Simulation summary

| Formula | Case | Functional | Remark | Result |
|---|---|---|---|---|
| bare AlN(10-10) slab | etch step *Al + *NH2 + HBr(g) → *Al-Br + NH3(g) (HBr turning NH2 into NH3; once the site has reacted with 2 HBr), supercell cross-section 0.93 nm² | RPBE//r2SCAN+rVV10 | not checked against measurements; other bonds change too | reaction energy (from the separated reactants to the separated products, at the best site found) 0.66 eV |
| thermal ALD of W on W(110) using WOF<sub>4</sub> and SiH<sub>4</sub> | doses: 10 Pa for 2 s then 100 Pa for 10 s, with 5 s purges | a mean-field microkinetic model on optB88-vdW//rev-vdW-DF2 (worse than guessing on published processes) | this model missed its lab check; some by-products' volatility is assumed; saturation is unsure, as dense layers rebuild the surface | highest temperature of the ALD window (scanned from 50 to 400 °C) 400 °C |
| α-cristobalite SiO<sub>2</sub>(101) surface with 4.9 single silanol groups per nm² | band of the bend of CH bonded to two C and Ru (mixed with the C-C stretch of CH bonded to two C and Ru; the highest in wavenumber of 3 such; 2 modes per cell) at the reacting site before the step O-Ru(EtCp)* + N2H4 → O-Ru(NHNH2)* + EtCpH (earlier: Ru(EtCp)(dmpd) binds at O-H and loses dmpd as Hdmpd; dmpd = 2,4-dimethylpentadienyl), supercell cross-section 1.6 nm² | r2SCAN+rVV10 | not checked against measurements | infrared intensity (per cell, field normal to the surface) 1.2 km/mol |
| FeF<sub>3</sub>(01-12), fivefold site | reaction Fe* + F* + Al(CH3)3(g) → Fe(CH3)* + AlF(CH3)2(g) at a top Fe atom (originally bonded to 5 F), 1.33 nm^2 surface supercell | HSE06-D3(BJ)//r2SCAN+rVV10 | not checked against measurements; its electronic state is in doubt | reaction energy of the ligand's uptake -0.49 eV |